C (Fd-3m), Mg on C's site next to a vacancy of C, net spin 3 μB at charge -1 and 2 μB at charge -2
functional: HISS
remark: the spin is unsure; this method missed its lab check
E(2-/-) - E_VBM: 3.52 eV
E_CBM - E(2-/-): 2.50 eV